Q: What does rVV10 give for a Sb substitutional on vanadium in Se8TaV2W [Imm2, No. 44] (substituted fraction x = 1/4) (remark: doubtful: the cell isn't fully relaxed)?
A: The density of states within about 0.4 eV of the Fermi energy is 0.563 states/eV per atom, the DOS spin polarization near E_F is 3.94 %, the total spin magnetic moment of the cell is 2.717 Bohr magnetons and the highest spin moment of any atom is 0.961 Bohr magnetons.

Q: What does DFT-PBEsol give for Hg4Po3Te [Pm-3m, No. 221]?
A: The density of states within about 0.4 eV of the Fermi energy is 0.531 states/eV per atom and the HgPo–HgTe mixing energy (Fm-3m endmembers as reference) is 4.640 meV per atom.

Q: What does DFT (LDA) give for Al5Mo [P6322, No. 182]?
A: The density of states within about 0.4 eV of the Fermi energy is 0.202 states/eV per atom.

Q: What does rev-vdW-DF2 give for a Cd substitutional on In in In2Mg6Rh [P31m, No. 157] (substituted fraction x = 1/12) (remark: doubtful)?
A: The density of states within about 0.4 eV of the Fermi energy is 0.378 states/eV per atom.

Task: estimate the DFT-r2SCAN result for a neutral Bi-on-Pd antisite defect (site 1 of 3) in BiIn2Pd8 [P4/mmm, No. 123] (33-atom host supercell).
Answer: density of states within about 0.4 eV of the Fermi energy 0.293 states/eV per atom

Q: What does DFT-r2SCAN give for a neutral As self-interstitial in As2Np [P4/nmm, No. 129] (24-atom host supercell)?
A: The density of states within about 0.4 eV of the Fermi energy is 0.669 states/eV per atom, the DOS spin polarization near E_F is 49.66 %, the total spin magnetic moment of the cell is 27.2 Bohr magnetons and the highest spin moment of any atom is 3.418 Bohr magnetons.

Q: What does DFT-PBEsol give for a neutral Ca-on-Mg antisite defect (site 3 of 3) in CaMg5Sc4 [P4/mmm, No. 123] (40-atom host supercell)?
A: The density of states within about 0.4 eV of the Fermi energy is 1.089 states/eV per atom.

Q: What does vdW-DF2 give for Au3CuIn2Ir2Sc8 [Pm, No. 6]?
A: The density of states within about 0.4 eV of the Fermi energy is 0.710 states/eV per atom.

Q: What does DFT-r2SCAN give for LaMnNP [P4/nmm]?
A: The density of states within about 0.4 eV of the Fermi energy is 0.186 states/eV per atom, the DOS spin polarization near E_F is 12.03 % and the highest spin moment of any atom is 1.969 Bohr magnetons.

Task: estimate the DFT-r2SCAN result for a Si substitutional on Al (site 1 of 3) in AgAl5 [P-3m1, No. 164] (substituted fraction x = 1/20).
Answer: density of states within about 0.4 eV of the Fermi energy 0.359 states/eV per atom

Q: What does DFT (LDA) give for Hf6Zn5CoN2 [R-3m] (far pair)?
A: The density of states within about 0.4 eV of the Fermi energy is 0.563 states/eV per atom.

Q: What does DFT-r2SCAN give for SrCa3Zn8 [Cm]?
A: The density of states within about 0.4 eV of the Fermi energy is 0.502 states/eV per atom.

Q: What does r²SCAN+SOC give for a Hf substitutional on Zr in B33 AlZr (substituted fraction x = 1/12)?
A: The density of states within about 0.4 eV of the Fermi energy is 0.703 states/eV per atom.

Task: estimate the DFT-r2SCAN result for a Tl substitutional on In in InLa3O [R-3m, No. 166] (substituted fraction x = 1/7).
Answer: density of states within about 0.4 eV of the Fermi energy 0.680 states/eV per atom

Task: estimate the DFT-HSE06 result for Nb substituting for Ti (next to 4 Bi and 8 Ti) in Ti7Bi [I4/mmm] (1 in 28).
Answer: density of states within about 0.4 eV of the Fermi energy 0.779 states/eV per atom

Q: What does vdW-DF-cx give for Cr4Mo2TaV [P-4m2, No. 115]?
A: The density of states within about 0.4 eV of the Fermi energy is 0.629 states/eV per atom.